Si36N22C28H54 model of a-SiCN:H at 39 at% H, reaction Si-N + H2 → Si-H + H-N of one molecule with one Si-N bond, at one 1.77 Å bond picked for a low product, with the attacked Si bonded to 1 H, 1 N and 2 C, and the leaving N to 1 H and 2 Si at angles of 114° and 121° to the bond; rev-vdW-DF2 on r²SCAN+rVV10 geometries (remark: barely checked against measurements; the glass is a bond-switching model; probably about 0.2 eV too low, to judge by coupled cluster on molecules); transition-state energy (relative to the free gas and the empty glass) 2.09 eV; activation barrier (from the molecule's lowest state beside the bond) 2.21 eV
aqueous [Ca(HO2)(OH)(H2O)5], distorted pentagonal bipyramidal, singlet, ligand bound by 1 OH, protonated at coordinated O; ligand, in any protonation state: peroxide; B3LYP-D4/C-PCM with no outer waters; O-H bond length of the most positive H 0.970 Å; zero-point energy 384.1 kJ/mol; coordination number of Ca 7
InGaZnO4 in a low-density amorphous state at 5.24 g/cm³, O atom (bonded to 2 In, 1 Ga and 1 Zn at 1.90 to 2.12 Å), defect-free, quenched sample 1; r²SCAN with semicore states (remark: such values missed their lab check; a learned potential made the glass); quadrupole coupling C_Q of ¹⁷O -2.88 MHz
gas-phase dissociation n-C3F7I⁻ → CF3CFCF2I⁻ (as loosely held pieces) + F, parent molecule: heptafluoro-1-iodopropane; ωB97M-V//ωB97X-D3(BJ) (remark: not checked against measurements); dissociation energy at 0 K 2.79 eV
elementary step SiH4(ads) + I(ads) → SiH3(ads) + HI(ads) on the Si-terminated (110) surface of Mo3Si; harmonic transition-state theory on RPBE//rev-vdW-DF2; log10 of the forward rate constant in s⁻¹ (200 °C, per site at unit coverages) -3.1; log10 of the forward rate constant in s⁻¹ (300 °C, per site at unit coverages) -0.1; log10 of the forward rate constant in s⁻¹ (400 °C, per site at unit coverages) 2.1; log10 of the backward rate constant in s⁻¹ (300 °C, per site at unit coverages) 8.5
monoclinic zirconium dioxide (space group P2_1/c), Ga-vacancy pair (Ga_{Zr}–v_{O}), charge +1, on the O site with 3 Zr at 2.05 to 2.16 Å; DFT-r2SCAN; Bader charge of O (one atom 1.6 Å from the defect's centre) -1.37 e; Bader charge of O (one atom 1.8 Å from the defect's centre) -1.31 e; Bader charge of O (one atom 2.1 Å from the defect's centre) -1.31 e; Bader charge of O (one atom 2.6 Å from the defect's centre) -1.32 e; Bader charge of Zr (one atom 2.7 Å from the defect's centre) 2.62 e; Bader charge of Zr (one atom 2.8 Å from the defect's centre) 2.63 e
an extra Rh atom in organosilicate glass (SiCOH) with one methyl group to each Si, charge +2, Fermi level at mid-gap, mean over cells' lowest sites; DD-PBE0 on r²SCAN geometries (remark: not checked against measurements; the glass is a bond-switching model); solution energy (against a free Rh atom) 1.15 eV
F on O's site in amorphous In-Zn oxide (In:Zn = 1:1), at an O site originally bonded to Zn at 1.93 Å, Zn at 1.95 Å, In at 2.05 Å, Zn at 2.18 Å, Fermi level at the conduction band minimum, against ½F2 and ½O2; DD-PBE0 (remark: a learned potential made the glass; not checked against measurements; one site in one model; includes a lasting rearrangement of the glass); formation energy (charge -1) 3.28 eV
α-quartz silica, C-K pair (C_{Si}–K_{i}), charge +1, C1 symmetry, local vibrational mode: the 2nd highest of 4, in a phonon gap; DFT-r2SCAN (remark: its lab check passed, but had no case like this; may depend on the cell's size and k-points); isotope shift of the harmonic wavenumber (¹³C in place of ¹²C at the defect's C) -21.5 cm-1
Al2O3 in non-crystalline form, reaction Al-O + H2S → Al-SH + H-O of one molecule with one Al-O bond, at one 1.77 Å bond picked for a low transition state, with the attacked Al bonded to 4 O, and the leaving O to 3 Al at angles of 91° and 138° to the bond; PBE0-D3(BJ) on r²SCAN+rVV10 geometries (remark: not checked against measurements; a learned potential made the glass; the search is unsure in glasses with a metal); energy of the molecule beside the bond before it reacts (relative to the free gas and the empty glass) 0.25 eV
clean (001) surface of C54-TiSi2, bis(cyclopentadienyl)dihydridomolybdenum adsorbed, 1.57 nm² cell; RPBE//r²SCAN+rVV10 (remark: not checked against measurements; the adsorbed molecule has a nearly broken bond; the slab has a lower form); molecular adsorption energy (negative if bound) -0.44 eV
antipolar orthorhombic (Pbca) ZrO2 with Sc on 6.25% of the cation sites and compensating vacancies on 1.56% of the O sites, stress-free, one quasi-random Zr30Sc2O63 cell; HSE06 on r²SCAN+rVV10 geometries (remark: not checked against measurements); energy relative to the polar Pca21 phase -4.1 meV per formula unit
bare m-HfO2(-111) surface, reaction Hf* + 4 CH3OH(g) → Hf vacancy holding 4 H + Hf(OCH3)4(g) at a top Hf atom (originally bonded to 6 O), 1.31 nm² cell; ωB97M-V//r²SCAN+rVV10 (remark: r2SCAN+rVV10 missed its lab check on which materials etch); overall reaction energy per atom removed -0.44 eV
am-Ga2O3, O atom (bonded to 3 Ga at 1.83 to 1.89 Å), defect-free, quenched sample 4; HSE06 on r²SCAN geometries (remark: such values missed their lab check; a learned potential made the glass); quadrupole coupling C_Q of ¹⁷O 6.74 MHz
reactant-complex minimum on the gas-phase potential energy surface for the silylation RhCl(PF3)2 + SiH4 → Rh(SiH3)(PF3)2 + HCl, singlet; ωB97X-D3(BJ); H-Cl distance (bond that the reaction forms) 2.81 Å; H-Cl Mayer bond order (bond that the reaction forms) 0.00
otherwise H-covered Ge0.875Sn0.125(001)-2×1, strained to the lattice of Ge (−1.9%), reaction Cl* + H* → HCl(g) (recombinative desorption) at the two atoms of one dimer (Ge-Cl and Ge-H), 2.56 nm² cell; rev-vdW-DF2//r²SCAN+rVV10 (remark: not checked against measurements; one random arrangement of the alloy); reaction energy (to the separated products) 1.55 eV; reaction energy (to the adsorbed products, before desorption) 1.39 eV; desorption energy of the gaseous product 0.16 eV
Al3Sc (scandium trialuminide), A step (close-packed, with a square microfacet) on the (111) surface, L12 structure, unreconstructed, one layer high, from the vicinal (223) surface with terraces 11.6 Å wide, second lowest-energy edge termination in PBEsol at midway chemical potentials, whose least coordinated atom is Al with 7 neighbours, with 0.33 fewer Sc atoms per period than the crystal and its terraces would have; RPBE on rescaled PBEsol geometries (remark: the same calculation in r2SCAN+rVV10 missed its lab check); step formation energy per period (chemical potentials midway between the pure elements' limits) 751 meV; step formation energy per length (chemical potentials midway between the pure elements' limits) 128.4 meV/Å; step formation energy per period (Al-rich, at pure Al's chemical potential) 462 meV; step formation energy per period (Sc-rich, at pure Sc's chemical potential) 1041 meV
Al(111) substrate with a pseudomorphic W coating; r²SCAN+rVV10; lower principal misfit strain (positive if stretched) (against its own bcc (110)) -10.8 %; higher principal misfit strain (positive if stretched) (against its own bcc (110)) 9.3 %; biaxial misfit strain (positive if stretched) (against fcc (111) at the same volume per atom) 0.2 %
the reaction CH3CO* → CH2CO* + H* on Si-terminated IrSi(011) (axes b < a < c); RPBE//rev-vdW-DF2 (remark: not checked against measurements); reaction energy (each species adsorbed separately) 0.43 eV
a-Ta2O5 slab with 4.7 surface OH per nm², reaction Ru(tmm)(CO)3 → Ru(tmm)(CO)2* + CO (Ru(tmm)(CO)3 = tricarbonyl(trimethylenemethane)ruthenium) at a full inhibitor layer of ethanol (bound by EtOH + OH* → C2H5O* + H2O; 4.7 per nm²), less one molecule per cell,, 1.27 nm² cell, gas at 10 Pa; transition-state theory on optB88-vdW//r²SCAN+rVV10 (remark: not checked against measurements; a higher saddle may lie on the way; from a constrained structure, not a true saddle; one patch of a glass that a learned potential made; the constraint may raise the top; the slab has a lower form; with estimated vibrations); log10 of the rate constant of the reaction from the adsorbed state in s⁻¹ (250 °C) -20.0
H-passivated 2×1 Si(100) surface with each dimer atom capped by a single H, recoil ejection of H from the surface, kick along the outward normal to the H atom, which has 1 H-Si bond to the surface and is outermost, 1.18 nm² cell at 0 K, one trajectory after a recoil of 3.724 eV; r²SCAN molecular dynamics; rise of the H (at 2.13 fs) 0.53 Å; rise of the H (at 4.9 fs) 1.05 Å; rise of the H (at 9.02 fs) 1.56 Å; rise of the H (at 14.83 fs) 2.06 Å
surface reaction CHCHO(ads) + O(ads) → CHCO(ads) + OH(ads) on W(110); harmonic transition-state theory on optB88-vdW//rev-vdW-DF2 (remark: the same calculation in rev-vdW-DF2 missed its lab check on barriers); log10 of the forward rate constant in s⁻¹ (200 °C, per site at unit coverages) -8.5; log10 of the forward rate constant in s⁻¹ (300 °C, per site at unit coverages) -4.7; log10 of the forward rate constant in s⁻¹ (400 °C, per site at unit coverages) -2.1; log10 of the backward rate constant in s⁻¹ (300 °C, per site at unit coverages) 1.3
cubic aluminum arsenide, H_{i} migration, path: the lowest for long-range travel, charge +1; DFT-r2SCAN (remark: it may have changed its form; not checked against measurements); migration barrier at -2% biaxial strain in the (001) plane in the most favourable orientation 0.390 eV
cleavage of the Hf–O bond by aqueous HF2⁻ in the Hf(OH)3-OHf(OH)3 cluster model of HfO2, no further explicit waters, etchant at 1 mol/L, a path on which the metal first binds the new group; LC-ωPBE-D3(BJ)/SMD//B3LYP-D4 (remark: this method missed its lab check; a structure keeps a stray imaginary mode; includes the metal's uptake of water; the metal may hold too few waters; with so few waters the separated reactants lie too high, so the etchant seems too reactive; forms with a further bridge, which can be much lower, were left out); Gibbs energy of the third intermediate relative to the separated reactants (with the bond whole and a new group other than water on the metal, 25 °C) -108.6 kJ/mol
Au atom dissolved interstitially in amorphous Ti42Si8N50, relaxed from the largest voids, mean over sites; DFT-r2SCAN (remark: a learned potential made the glass); Bader charge of Au (at rest) -0.72 e; Bader volume of Au (at rest) 24.2 Å³; magnetic moment of Au (at rest) 0.0 μB; distance from Au to its nearest atom (at rest) 2.46 Å
TiBr4···CH3CH(CH3)OH reactant complex on the gas-phase protonolysis pathway to Ti(CH3CH(CH3)O)Br3 + HBr, singlet; r²SCAN-D4//ωB97X-D3(BJ) (remark: not checked against measurements); enthalpy at 298 K relative to the separated reactants -48.8 kJ/mol
GaN (wurtzite), Sc content 16.7% of cation sites, (0001) film at -3% biaxial strain, one quasi-random Ga40Sc8N48 cell, single domain; DFT-PBEsol (remark: not checked against measurements); elastic constant C11 335 GPa; elastic constant C12 165 GPa; elastic constant C13 124 GPa; elastic constant C33 363 GPa; elastic constant C44 68 GPa
gas-phase ion-pair formation e⁻ + OH → O⁻ + H⁺ + e⁻; CCSD(T)//ωB97X-D3(BJ) (remark: not checked against measurements); thermochemical threshold energy at 0 K 16.55 eV
reaction Al(N(CH3)2)(CH3)2* → Al(N(CH3)2)(CH3)* + CH3* on Mo(321); r²SCAN+rVV10//rev-vdW-DF2 (remark: the same calculation in rev-vdW-DF2 missed its lab check); activation barrier from the adsorbed reactant 0.08 eV; energy of the transition state relative to the gas-phase reactant -3.35 eV
gas-phase reaction AlCl3(NH3) → AlCl3 + NH3; r²SCAN-D4//PBE0-D3(BJ) (remark: this method missed its lab check); bond dissociation enthalpy at 298 K 157.4 kJ/mol
gas-phase reaction Sc(OiPr)3 → ScH(OiPr)2 + Me2CO; r²SCAN-D4//PBE0-D3(BJ) (remark: not checked against measurements; the saddle lies below the separated products; a lower saddle may have been missed); activation enthalpy at 298 K (one step) 119.6 kJ/mol
gas-phase abstraction Ir(EtCp)(chd) + OH → Ir(cyclo[C(CH2CH2)CHCHCHCH])(chd) + H2O, chd: 1,3-cyclohexadiene; transition-state theory with Eckart tunneling on PBE0-D3(BJ)//ωB97X-D3(BJ) (remark: not checked against measurements); log10 of the rate constant in cm³ molecule⁻¹ s⁻¹ (100 °C, high-pressure limit) -11.1; log10 of the rate constant in cm³ molecule⁻¹ s⁻¹ (200 °C, high-pressure limit) -11.6; log10 of the rate constant in cm³ molecule⁻¹ s⁻¹ (300 °C, high-pressure limit) -11.9; log10 of the rate constant in cm³ molecule⁻¹ s⁻¹ (400 °C, high-pressure limit) -12.1